Computed values

HSEsol+SOC gives the (100) surface plane of LaYBi [I4/mmm] (t<sub>film</sub> = 8.9 Å) (remark: doubtful: it includes the strain energy of another functional's geometry) a surface energy of 0.94 J/m2.

r2SCAN+rVV10 gives the (001) surface plane of BaMgS<sub>2</sub> [Pnma] (t<sub>film</sub> = 20.7 Å) a surface energy of 0.75 J/m2.

GGA-PBEsol gives the (001) surface of Ca4PdIn [C2/c] (11.2 Å film) a surface energy of 0.72 J/m2.

r²SCAN predicts that the (101) surface plane of NaTlO<sub>2</sub> [I4<sub>1</sub>/amd] (t<sub>film</sub> = 8.5 Å) has a surface energy of 0.60 J/m2.

GGA-PBEsol gives the (11-20) surface plane of Cs<sub>2</sub>NaFeH<sub>6</sub> [P-3m1] (t<sub>film</sub> = 6.2 Å) a surface energy of 0.21 J/m2.

rev-vdW-DF2 gives the (100) surface plane of SrAu<sub>2</sub>Al<sub>2</sub> [I4/mmm] (t<sub>film</sub> = 4.3 Å) (remark: doubtful: it includes the strain energy of another functional's geometry) a surface energy of 1.18 J/m2.

r2SCAN+rVV10 gives the (10-11) surface plane of ScPt<sub>3</sub>Ga<sub>3</sub> [R-3] (t<sub>film</sub> = 11.0 Å) a surface energy of 1.65 J/m2.

rev-vdW-DF2 predicts that the (100) surface of Cs2TcBr4I2 [I4/mmm] (15.5 Å film) (remark: doubtful: it includes the strain energy of another functional's geometry) has a surface energy of 0.22 J/m2.